First-principles data

Compound; Space group; Case; Theory; Cell parameter a [Å]; c-axis length [Å]; Mass per unit volume [g/cc]; ⟨dNN⟩ [Å]; Minimum first-shell distance around Al [Å]; Longest Al bond length in the first coordination shell [Å]
AlInZr₄N₂; P-6m2, #187; -2% (0001) biaxial strain; PBEsol; 3.181; 14.78; 6.858; 2.435; 2.976; 3.181